hafnium titanate (HfTiO$_{4}$) (space group P2$_{1}$/c), (010) face by DFT (r2SCAN) => E$_{surf}$ 1.17 J m⁻²
Ca3HfSn2N6 (space group P-3m1), (01-13) surface by r²SCAN+rVV10 => E$_{surf}$ 1.39 J m⁻²
(120) Be$_{3}$AlPSe$_{3}$ surface (space group Pmc2$_{1}$) by DFT (r2SCAN) => E$_{surf}$ 0.49 J m⁻²
(110) Ba$_{3}$Sr$_{2}$Ge$_{2}$N$_{6}$ surface (space group C2/c) by DFT (r2SCAN) => E$_{surf}$ 0.78 J m⁻²
HgGaAlSiAs4 (space group P-421m), (100) surface by DFT (r2SCAN) => E$_{surf}$ 0.72 J m⁻²
Cs1 Sb2 Zn2 (space group #139), (0 0 1) face by DFT (r2SCAN) => E$_{surf}$ 0.26 J m⁻²
(01$\bar{1}$3) O1-lithium titanium disulfide surface by DFT (r2SCAN) => E$_{surf}$ 0.58 J m⁻²
(011) NdMnB$_{4}$ surface (space group Pbam) by DFT (r2SCAN) => E$_{surf}$ 2.30 J m⁻²